Simulation summary

## PdNi3Si4 (space group Amm2), -1% biaxial strain in the (100) plane
HSE06 hybrid DFT results
density of states within about 0.2 eV of the Fermi level: 0.203 states/eV per atom

## Hf2ZrN (space group Immm), on the lattice of Hf2TiN
DFT-LDA results
density of states within about 0.2 eV of the Fermi level: 0.662 states/eV per atom
mean Fermi velocity: 3.651 10⁵ m/s

## NiAg4Sn (space group C2/m, #12)
HSEsol results
density of states within about 0.2 eV of the Fermi level: 0.277 states/eV per atom

## Ta4CoP (space group I422)
HISS results
density of states within about 0.2 eV of the Fermi level: 0.185 states/eV per atom

## Mg2Si (space group P4/nmm)
vdW-DF3-opt1 results
density of states within about 0.2 eV of the Fermi level: 0.284 states/eV per atom

## Ti3W (space group Pm-3n, #223)
WC results
density of states within about 0.2 eV of the Fermi level: 2.022 states/eV per atom

## NiAs-type SnCu, +2.4% isotropic strain within the (10-10) plane
GGA-PBEsol results
density of states within about 0.2 eV of the Fermi level: 0.335 states/eV per atom
mean Fermi velocity: 11.38 10⁵ m/s
energy relative to the unstrained cell: 8.834 meV/atom
mean in-plane stress, positive in tension: 3.030 GPa

## TaGa (space group Cmcm, #63)
BEEF-vdW results
density of states within about 0.2 eV of the Fermi level: 0.236 states/eV per atom
mean Fermi velocity: 4.862 10⁵ m/s
Drude plasma energy (mean over directions): 3.379 eV
resistivity times mean free path, ρλ (mean over directions): 25.35 10⁻¹⁶ Ω m²

## BaAu4ZnIn (space group I-4m2, #119)
HSE06 hybrid DFT results
density of states within about 0.2 eV of the Fermi level: 0.324 states/eV per atom
shear modulus (Hill average): 21.14 GPa
Young's modulus (Hill average): 57.95 GPa
elastic constant C11: 116.0 GPa
elastic constant C12: 69.03 GPa
elastic constant C13: 43.39 GPa

## TiCuAl2 (space group Fm-3m)
WC results
density of states within about 0.2 eV of the Fermi level: 0.854 states/eV per atom
mean Fermi velocity: 2.808 10⁵ m/s

## Sc2PtAg (space group P4/mmm, #123), in the Sc2NiAg lattice
HSE12s results
density of states within about 0.2 eV of the Fermi level: 0.504 states/eV per atom
mean Fermi velocity: 6.733 10⁵ m/s

## SrMgCu2Ga2 (space group P-3m1, #164)
r2SCAN meta-GGA results
density of states within about 0.2 eV of the Fermi level: 0.347 states/eV per atom
Drude plasma energy (mean over directions): 5.354 eV
Drude plasma energy (in the basal plane): 6.444 eV
Drude plasma energy (along c): 1.716 eV
resistivity times mean free path, ρλ (mean over directions): 14.48 10⁻¹⁶ Ω m²
resistivity times mean free path, ρλ (in the basal plane): 10.25 10⁻¹⁶ Ω m²

## Hf4Cr (space group I4/m, #87), at 6 GPa
HSE06 hybrid DFT results
density of states within about 0.2 eV of the Fermi level: 0.706 states/eV per atom

## WC-type tantalum monocarbide
GGA-PBEsol results
density of states within about 0.2 eV of the Fermi level: 0.813 states/eV per atom
mean Fermi velocity: 3.738 10⁵ m/s

## V3W (space group Cmcm, #63)
GGA-PBEsol results
density of states within about 0.2 eV of the Fermi level: 1.289 states/eV per atom

## Ta2NbB4 (space group Immm, #71), in the Ta2VB4 lattice
r2SCAN meta-GGA results
density of states within about 0.2 eV of the Fermi level: 0.244 states/eV per atom